DFT results

crystal, symmetry, functional, volume [Å³ per atom]
ZnTiO3, I4/mcm, DFT (PBEsol), 10.4
WV2C, Cmcm, DFT (PBEsol), 11.1